[r2SCAN+rVV10] BaBr9Cs3Ge2 (P-3m1): electron density of states mass = 0.76 m_e, effective density of conduction states at 300 K = 1.7e+19 per cm³, distance to the next conduction band = 0.03 eV, hole mass = 0.44 m_e, hole density of states mass = 0.40 m_e, effective density of valence states at 300 K = 6.4e+18 per cm³